Calculated properties

Calculations on the etch step Cl2(g) → Cl (on a further Si) + Cl (on a further Si), with the surface's Si-Si and Si-Si parted, and Si-H formed (the first reaction of Cl2 near the Si-Si back bond of (*Si)2SiCl2; once the site has reacted with 1 HCl) on Si(111), with one H on each top Si atom (1.15 nm² cell) with r2SCAN+rVV10 (remark: this method missed its lab check on barriers; another bond may react more easily) yield an energy barrier from the adsorbed state of 0.64 eV, an energy of the transition state relative to the isolated reactants of 0.39 eV, a reverse barrier of 1.40 eV and an overall barrier (largest rise from any state to a later one) of 0.64 eV.
Calculations on the reaction O-H* + O-Ni(acac)* → (O)2Ni* + Hacac (later ligand exchange; following O-H* + Ni(acac)2 → O-Ni(acac)* + Hacac; the grafted Ni is bonded to one O, one OH and one Si of the surface) on amorphous SiO2 with 4.1×10¹⁴ OH/cm² (1.45 nm² supercell) with HSE06-D3(BJ)//r2SCAN+rVV10 (remark: r2SCAN+rVV10 missed its lab check on barriers; a second program differs on some of this step's energies; a spin crossing wasn't calculated; a structure isn't fully relaxed; one patch of a glass that a learned potential made) yield a forward reaction barrier, E_a,fwd of 0.92 eV and an activation energy of the reverse reaction starting from the adsorbed products of 0.05 eV.
With r2SCAN+rVV10, we obtain for the etch step (*Ge)(*Si)(*SiF)GeF + H(g) → (*Si)(*SiF)GeHF + *Ge• (H• breaking the Ge-Ge back bond) on Si0.5Ge0.5(100)-(2×1), with one F on each dimer atom (at a site with one Ge that starts bonded to F at 1.75, Si at 2.40, Si at 2.47 and Ge at 2.43 Å, whose 2.43 Å bond breaks, 1.22 nm² cell) (remark: this method missed its lab check on barriers; for an etchant aimed at that atom, though a free one may go elsewhere; no saddle was found; one random arrangement of the alloy; semilocal DFT tends to lower or remove radicals' barriers) a barrier height above the first point on the reaction path of 0.00 eV.
With HSE06-D3(BJ)//r2SCAN+rVV10, we obtain for the reaction I* + H* → HI(g) (recombinative desorption) at the two atoms of one dimer (Ge-I and Sn-H) on otherwise uncovered germanium (001) surface with 2×1 periodicity (2.56 nm² supercell) (remark: r2SCAN+rVV10 missed its lab check on barriers) a forward reaction barrier, E_a,fwd of 1.41 eV, an activation energy of the reverse reaction starting from the adsorbed products of 0.04 eV and a maximum uphill energy along the full pathway through desorption, from any state to any later one of 1.98 eV.
With rev-vdW-DF2//r2SCAN+rVV10, we obtain for the reaction O-H* + Sn(OMe)4 → O-Sn(OMe)3* + MeOH (first ligand exchange) on hydroxylated α-phase Al2O3(0001) at 15.3 bridging OH per nm² (cell area 1.37 nm²) (remark: r2SCAN+rVV10 missed its lab check on barriers) a reaction barrier with respect to the adsorbed initial state of 0.23 eV, a ΔE‡ relative to separated reactants of -1.65 eV and an E_a,rev (from adsorbed products) of 0.21 eV.
Calculations on the etch step (*C)3Si• + SF6(g) → (*C)3SiF + SF5(g) (the dangling bond taking F from SF6) on 4H-SiC(0001) with a single hydrogen atom chemisorbed on each first-layer Si atom (cell area 0.98 nm²) with HSE06-D3(BJ)//r2SCAN+rVV10 with a ωB97M-V cluster correction (remark: r2SCAN+rVV10 missed its lab check on barriers; on the hexagonally stacked one of this polytype's two terraces; semilocal DFT tends to lower or remove radicals' barriers) yield an activation energy E_a with respect to the adsorbed reactant state of 0.46 eV, an E(TS) − E(separated reactants) of 0.32 eV, a reverse barrier height measured from the adsorbed product state of 2.96 eV and a largest forward energy span between any two states of the reaction profile, including desorption of 0.46 eV.
Calculations on the etch step (*N)2(*NH)Si(OH) + HF(g) + NH3(g) → (*N)(*NH)SiF(OH) + *NH + NH3(g) (HF breaking the Si-N back bond (to *N), with NH3 as the proton's relay) on OH/NH-terminated β-Si3N4(0001) (6.0 OH/nm², 6.0 NH/nm²) (cell area 1.50 nm²) with HSE06-D3(BJ)//r2SCAN+rVV10 with a CCSD(T) cluster correction (remark: r2SCAN+rVV10 missed its lab check on barriers; a higher saddle may lie on the way; a proton is already shared or passed in the adsorbed state; the saddle covers only a later part of the step; the surface is metastable, as it has a lower form) yield an activation energy E_a with respect to the adsorbed reactant state of 1.57 eV and a largest forward energy span between any two states of the reaction profile, including desorption of 1.57 eV.
With r2SCAN+rVV10, we obtain for the reaction O-SnBr3* + H2O → O-SnBr2(OH)* + HBr (co-reactant's ligand exchange; following O-H* + SnBr4 → O-SnBr3* + HBr; the grafted Sn is bonded to one O and two OH of the surface) on hydroxylated β-Ga2O3(010), with 5.8 terminal OH and 5.8 bridging OH per nm² (1.37 nm² cell) (remark: this method missed its lab check on barriers; a higher saddle may lie on the way; a lower path may exist; the barrier may be largely the molecule's release from another site; the products lie above the transition state; the saddle covers only part of the step) an energy barrier measured from the adsorbed state of 1.23 eV, an apparent activation energy (TS relative to the separated reactants) of 0.22 eV and a maximum uphill energy along the full pathway through desorption, from any state to any later one of 1.73 eV.
With HSE06-D3(BJ)//r2SCAN+rVV10, we obtain for the reaction NH3 → NH2* + H* (dissociative adsorption) on bare Ge(100) with asymmetric dimers in a p(2×2) arrangement (1.28 nm² supercell) (remark: r2SCAN+rVV10 missed its lab check on barriers) an energy barrier measured from the adsorbed state of 1.42 eV, an apparent activation energy (TS relative to the separated reactants) of 0.23 eV and a reverse barrier of 0.94 eV.
With HSE06-D3(BJ)//r2SCAN+rVV10, we obtain for the reaction Sb(CH3)3(g) → Sb(CH3)2* + CH3* (dissociative adsorption; Sb(CH3)2 goes to the As atom and CH3 to the Ga atom) at a threefold atom at the trench's edge and the dimer atom that it bears (bare Ga and bare As) on clean GaAs(001) beta2(2x4) (2.55 nm² supercell) (remark: r2SCAN+rVV10 missed its lab check on barriers; a higher saddle may lie on the way; a lower path may exist) an energy barrier measured from the adsorbed state of 1.94 eV, an apparent activation energy (TS relative to the separated reactants) of 0.40 eV and a reverse barrier of 2.09 eV.
Calculations on the reaction H* + H* → H2(g) (recombinative desorption) at two top atoms that face each other across a trough (In-H and N-H) on otherwise adsorbate-free InN(10-10) surface (1.61 nm² supercell) with RPBE//r2SCAN+rVV10 (remark: r2SCAN+rVV10 missed its lab check on barriers) yield a forward reaction barrier, E_a,fwd of 1.48 eV, an activation energy of the reverse reaction starting from the adsorbed products of 0.13 eV and a maximum uphill energy along the full pathway through desorption, from any state to any later one of 1.48 eV.
With ωB97M-V//r2SCAN+rVV10, we obtain for the ligand transfer F* + HCl → Cl* + HF, which hands Cl to the added Zn atom (originally bonded to 5 F) on ZnF2(110) with one added ZnF2 unit (1.65 nm² cell) (remark: r2SCAN+rVV10 missed its lab check on barriers) an energy barrier from the adsorbed state of 0.10 eV, an energy of the transition state relative to the isolated reactants of -0.50 eV and an E_a,rev (from the adsorbed products) of 0.34 eV.